Calculated properties

| compound | symmetry | case | theory | remark | surface energy [J/m²] |
|---|---|---|---|---|---|
| AlHf2Si2 | Immm | (100) surface plane, 3.8 Å film | PBEsol | doubtful: the cells may differ in a second way, such as a distortion that only some of them made, so their differences needn't come from the stated change | 1.90 |